According to r²SCAN, YMgInS4 (Imma) (at 300 K) has a median mean free path Λ of thermal energy carriers of 140 nm, a median heat-carrier speed of 2.9 km s⁻¹ and a κ-weighted median phonon relaxation time of 41 ps.

According to r²SCAN, AuCs₃Si₄ (Pmmn) (T = 300 K) has a median mean free path Λ of thermal energy carriers of 11 nm, a median heat-carrier speed of 1.3 km s⁻¹ and a κ-weighted median phonon relaxation time of 7.6 ps.

At the r²SCAN level, Sr2Al2GeO7 (P21) (at 600 K) shows a median mean free path Λ of thermal energy carriers of 23 nm, a median heat-carrier speed of 3.1 km s⁻¹ and a κ-weighted median phonon relaxation time of 7.3 ps.

At the r²SCAN level, BiSrBa₃O₆ (R3̄) (T = 300 K) shows a median mean free path Λ of thermal energy carriers of 10 nm, a median heat-carrier speed of 2.1 km s⁻¹ and a κ-weighted median phonon relaxation time of 4.9 ps.

According to r²SCAN, Pd₃Sr₂O₈ (R3̄m) (T = 600 K) has a median mean free path Λ of thermal energy carriers of 29 nm, a median heat-carrier speed of 2.9 km s⁻¹ and a κ-weighted median phonon relaxation time of 8.8 ps.

At the r²SCAN level, Ac₂SrH₄S₂ (I4/mmm) (T = 300 K) shows a median mean free path Λ of thermal energy carriers of 58 nm, a median heat-carrier speed of 2.2 km s⁻¹ and a κ-weighted median phonon relaxation time of 26 ps.

According to r²SCAN+rVV10, MgCa₄Te₅ (R3̄m) (T = 300 K) has a median mean free path Λ of thermal energy carriers of 23 nm, a median heat-carrier speed of 1.9 km s⁻¹ and a κ-weighted median phonon relaxation time of 12 ps.

At the r²SCAN level, CuHo₂B₄O₁₀ (P2₁/c) (T = 600 K) shows a median mean free path Λ of thermal energy carriers of 25 nm, a median heat-carrier speed of 3.4 km s⁻¹ and a κ-weighted median phonon relaxation time of 7.8 ps.

According to r²SCAN+rVV10, ordered GeTe₀.₂₅Se₀.₇₅ (R3m) (T = 300 K) has a median mean free path Λ of thermal energy carriers of 8.7 nm, a median heat-carrier speed of 1.7 km s⁻¹ and a κ-weighted median phonon relaxation time of 5.4 ps.

According to r²SCAN, ZrSc₂MnS₆ (R3) (T = 300 K) has a median mean free path Λ of thermal energy carriers of 29 nm, a median heat-carrier speed of 2.8 km s⁻¹ and a κ-weighted median phonon relaxation time of 8.2 ps.

At the r²SCAN level, yttrium pentaphosphide (P2₁/m) (T = 300 K) shows a median mean free path Λ of thermal energy carriers of 56 nm, a median heat-carrier speed of 3.2 km s⁻¹ and a κ-weighted median phonon relaxation time of 16 ps.

According to r²SCAN, marcasite-type FeP2 (Pnnm) (at 300 K) has a median mean free path Λ of thermal energy carriers of 66 nm, a median heat-carrier speed of 3.9 km s⁻¹ and a κ-weighted median phonon relaxation time of 17 ps.